Computed values

RbMgNbO4 (Pna21) | HSE | theoretical energy gap 5.92 eV